Computed values

- TiRh2Al5 [Cm]: SevenNet-l3i5 (machine-learned potential) (remark: without LO-TO splitting) highest zone-center phonon frequency 408 cm⁻¹